Crystal	Symmetry	Case	Functional	Remark	Result
Al1 I1 S1	Pmn2$_{1}$, No. 31	-	HSE06+D3(BJ)	-	shear modulus (Hill average) 14.13 GPa; Young's modulus (Hill average) 34.76 GPa; Poisson's ratio (Hill average) 0.230
Se3 Sn1(100) surface	P2$_{1}$/m, No. 11	film 11.2 angstroms in thickness	HSE06	-	ionization energy 4.93 eV
Au8 Ba6 Pd8 Pt1 Ru1	P2, No. 3	-	r2SCAN	-	volume 21.5 Å³ per atom
Br2 V1	P-3m1, No. 164	neutral bromine interstitial ($\mathrm{Br_{i}}$), supercell size: 27 atoms, chemical potential limit: V-rich	r²SCAN+D3(BJ)	not the ground state	formation energy 4.26 eV
Sn2PtS6	C2/m	sheet, 2 layers	r²SCAN+D3(BJ)	-	mean distance to the nearest neighbour 2.464 Å; height between the outermost atoms 8.771 Å; mean spacing of the layers 5.780 Å
Ge2 Si1 Sn1(010) surface	Pmc2$_{1}$, No. 26	H-terminated 7.1 Å slab	optB86b-vdW	-	electron affinity 3.87 eV
Sr2GaGeN	P21/m	-	HSE06	-	theoretical band gap 0.55 eV
CdO	-	(101) film, about 10 Å thick, with Zn for the outermost Cd	PBEsol	-	theoretical smallest direct gap 0.953 eV
Cs1 H3 Na2(100) surface	Immm, No. 71	film 8.2 angstroms in thickness	LDA	-	electron affinity 1.57 eV
Ba2 Mn1 S6 U1	Fm-3m, No. 225	-	optB88-vdW+U	-	largest spin moment on one atom 4.217 μB
Ge1 O4 Sn1	Pmmm, No. 47	-	SCAN	-	theoretical band gap 1.51 eV
cubic ZrC	-	rhodium on the zirconium site ($\mathrm{Rh_{Zr}}$), 1-in-16 replacement	r²SCAN+SOC	-	substitution energy 4.66 eV
Al2 As1 In2 Sb3	P1, No. 1	-	r2SCAN	-	hole mass (harmonic mean over directions) 0.128 m_e
Ca1 F6 Ga1 In1	P312, No. 149	neutral hydrogen interstitial ($\mathrm{H_{i}}$), 27-atom cell, chemical potentials of the pure elements	PET-OMat-S (machine-learned potential)	-	formation energy 1.92 eV
MnS2	-	sheet	PBEsol	-	work function 5.68 eV
Ag2 Al1 S4 Tl1	I-4, No. 82	lead on the silver site ($\mathrm{Pb_{Ag}}$) (site 1 of 2), 1-in-8 replacement	PBEsol	-	substitution energy 0.43 eV